| crystal | functional | height of Si above the clean surface's top atoms [Å] | displacement of Si from the lattice site [Å] | distance from Si to the nearest Al [Å] | Bader charge of Si [e] | largest displacement of a host atom [Å] |
|---|---|---|---|---|---|---|
| Si_Sc in Al<sub>3</sub>Sc(111) (Al/Sc-terminated, site depth 4.9 Å) | rev-vdW-DF2 | -4.52 | 0.41 | 2.61 | -1.25 | 0.08 |